Simulation summary

Formula	Space group	System	Method	Distance between the Ni-Si neighbours that the load stretches most (at 12.5% tensile strain) [Å]	Distance between the Ni-Si neighbours that the load stretches most (at 15% tensile strain) [Å]	Distance between the Ni-Si neighbours that the load stretches most (at 17.5% tensile strain) [Å]	Distance between the Ni-Si neighbours that the load stretches most (at 18.3% tensile strain) [Å]	Distance between the Ni-Si neighbours that the load stretches most (at 18.8% tensile strain) [Å]	Distance between the Ni-Si neighbours that the load stretches most (at 19.1% tensile strain) [Å]
Ni2Si	Pnma	Co2Si prototype, b < a < c setting, [001] tensile loading, other stresses relaxed to zero	DFT (r2SCAN)	2.851	2.951	3.033	3.070	3.062	3.052